Simulation summary

## BaAuZnGa2 (I-4m2)
r²SCAN results
second-order elastic constant C11: 100 GPa
second-order elastic constant C12: 25.1 GPa
second-order elastic constant C13: 53.0 GPa
second-order elastic constant C33: 71.1 GPa
second-order elastic constant C44: 23.5 GPa
second-order elastic constant C66: 17.1 GPa

## LaCuZnAl2 (Imm2)
r²SCAN results
mean Bader basin volume V_Bader of La: 22.8 Å³
mean Bader basin volume V_Bader of Cu: 22.0 Å³
mean Bader basin volume V_Bader of Zn: 19.1 Å³
mean Bader basin volume V_Bader of Al: 16.7 Å³

## K2SeCl8 (C2/m)
r2SCAN+rVV10 shifted to the HSE06 gap results
photon energy at which the direct absorption coefficient reaches 1 μm⁻¹: 2.87 eV
theoretical blueshift of the absorption onset from the bandgap: 0.08 eV
photon energy at which the direct absorption coefficient reaches 10 μm⁻¹: 2.93 eV
α_dir(589 nm): 0.00 per μm
ideal PCE at 0.5 μm absorber thickness (direct transitions only): 5.9 %

## Sc6Ni16Al7 (Fm-3m)
r²SCAN results
first-neighbor distance r(Ni–Al): 2.37 Å
first-neighbor distance r(Sc–Ni): 2.75 Å

## SrNi2(AsO4)2 (R-3)
HSE06 results
magnitude of the largest Ni magnetic moment within atomic spheres: 1.72 μB

## LiLa2Ir4Ge3 (P-4m2)
r²SCAN results
theoretical band-gap energy (incl. SOC): 0.00 eV

## Ag5BiTe6 (C2/m)
r2SCAN+rVV10 results
free-carrier plasma frequency: 4.42 eV
root-mean-square Fermi velocity: 6.15 ×10⁵ m/s
λ × ρ0: 16.3 ×10⁻¹⁶ Ω m²
plasma frequency along the direction where it is lowest: 4.24 eV
largest principal value of ωp: 4.61 eV
product of bulk resistivity and mean free path (ρ0λ) along the optimal axis: 15.3 ×10⁻¹⁶ Ω m²

## Li5HF4 (R-3m)
r2SCAN shifted to the HSE06 gap results
photon energy at which the direct absorption coefficient reaches 1 μm⁻¹: 7.08 eV
theoretical blueshift of the absorption onset from the bandgap: 0.58 eV
photon energy at which the direct absorption coefficient reaches 10 μm⁻¹: 7.08 eV
α_dir(589 nm): 0.00 per μm
ideal PCE at 0.5 μm absorber thickness (direct transitions only): 0.0 %

## CuCdAlS3 (Cm)
r2SCAN shifted to the HSE06 gap results
refractive index along the b axis at 589 nm: 2.51
real part of the refractive index for E ∥ a at 589 nm: 2.53
refractive index n for 589 nm light polarised normal to (001): 2.57

## Ti8GaSi2 (C2/m)
r²SCAN results
main component Vzz of the EFG tensor at Ga: -5.22 ×10²¹ V/m²
Ga-site field-gradient asymmetry parameter: 0.58
magnitude of e²qQ/h at the Ga site: 21.6 MHz
highest ν_NQR(Ga): 11.4 MHz
main component Vzz of the EFG tensor at Si: 2.09 ×10²¹ V/m²
Si-site field-gradient asymmetry parameter: 0.54

## FeZr6N4 (Cmcm)
r²SCAN results
main component Vzz of the EFG tensor at Fe: 3.75 ×10²¹ V/m²
Fe-site field-gradient asymmetry parameter: 0.99

## YAgUS4 (Imma)
r2SCAN+rVV10 results
Ag 4d electron count per atom (filled states): 9.8
occupied Ag 4d band centre relative to EF: -3.98 eV
Y 4d electron count per atom (filled states): 1.7
U 6d electron count per atom (filled states): 2.3
U 5f electron count per atom (filled states): 2.8
occupied U 5f band centre relative to EF: -1.43 eV

## BiCu3Se3 (R-3)
r²SCAN results
shear modulus: 10.3 GPa
Young's modulus E: 28.4 GPa
Poisson's ratio σ: 0.39
ρ: 7.18 g cm⁻³
incompressibility K: 42.0 GPa
universal anisotropy factor AU: 9.8

## MgHf2 (I4/mmm)
r²SCAN results
Im ε_inter at ħω = 0.5 eV: 34
Im ε_inter at ħω = 0.75 eV: 39
Im ε_inter at ħω = 1 eV: 38
Im ε_inter at ħω = 1.25 eV: 32
Im ε_inter at ħω = 1.5 eV: 28
Im ε_inter at ħω = 2 eV: 26

## LiTaO2 (P63/mmc)
r²SCAN results
theoretical minimum direct energy gap: 2.13 eV
theoretical band-gap energy (incl. SOC): 1.91 eV

## Ca3Ga3NbSi2O14 (P321)
r²SCAN results
second-order elastic constant C11: 159 GPa
second-order elastic constant C12: 76.8 GPa
second-order elastic constant C13: 77.8 GPa
second-order elastic constant C33: 226 GPa
second-order elastic constant C44: 30.1 GPa
second-order elastic constant C14: 0.9 GPa

## Mn4Ni15Pd (P4/mmm)
r²SCAN results
first-neighbor distance r(Mn–Ni): 2.50 Å
nearest-neighbour Ni–Ni distance: 2.50 Å
first-neighbor distance r(Ni–Pd): 2.52 Å

## CuFeSe4 (P2/m)
r²SCAN results
magnetic moment at the Cu site: -0.08 μB
magnetic moment at the Fe site: 3.07 μB

## MgTi5Ir6 (Immm)
r²SCAN results
density of states at the Fermi energy: 0.75 per eV per atom

## RhTeS (P21/c)
r²SCAN results
real part of the relative permittivity at 633 nm: 14
ε2 at 633 nm: 16

## Au7Ge (Fm-3m)
r²SCAN results
Im ε_inter at ħω = 3 eV: 9.6
Im ε_inter at ħω = 5 eV: 5.1

## Ta4FeGa (P4/mcc)
r²SCAN results
E_f: -0.16 eV/atom

## X2-Er2SiO5 (C2/c)
r²SCAN results
mean Bader basin volume V_Bader of Er: 12.8 Å³
mean Bader basin volume V_Bader of Si: 2.8 Å³
mean Bader basin volume V_Bader of O: 15.1 Å³

## Lu3TaO7 (P-1)
r2SCAN shifted to the HSE06 gap results
n∞: 2.02
ion-clamped dielectric constant: 4.08
refractive index at 589 nm: 2.05
zero-frequency electronic birefringence Δn(0): 0.054
Δn at 589 nm: 0.058
Abbe number: 42